According to r²SCAN+rVV10, Cu3Al(100) deposited on ScVO4(101) (remark: this method failed a lab check: work of separation) has a work of interfacial separation of 0.77 J m-2.
According to r²SCAN+rVV10, cubic CdS(110) deposited on AlGaAs2(100) [zincblende (110)] has a work of separation (WoS) of 1.71 J m-2, a d_min across the interface of 2.30 Å and an interface dipole Δ of -0.09 eV.
According to r²SCAN+rVV10, KLaTe2(01-12) deposited on SrCuAs(11-20) has a work of interfacial separation of 0.88 J m-2, a minimum atom–atom distance between film and substrate of 2.51 Å and an interface dipole Δ of 1.44 eV.
According to r²SCAN+rVV10, Sc3InN(111) deposited on Ta4AlC3(0001) has a work of interfacial separation of 4.40 J m-2, a minimum atom–atom distance between film and substrate of 2.25 Å and a contact potential of -0.34 eV.